crystal; space group; functional; result
ordered KI0.75Cl0.25; Pm-3m; GGA-PBEsol; "D_calc 2.928 g/cm3; mean nearest-neighbor separation 3.437 Å; lattice parameter a 6.873 Å; mean bond length at the I site for 6-fold coordination 3.437 Å; mean bond length at the Cl site for 6-fold coordination 3.437 Å"
K2NaSbS4; I-42m; r²SCAN; "D_calc 2.713 g/cm3; mean nearest-neighbor separation 2.631 Å; lattice parameter a 7.775 Å; lattice parameter c 7.113 Å; mean bond length at the Na site for 4-fold coordination 2.846 Å; mean bond length at the K site for 4-fold coordination 3.213 Å"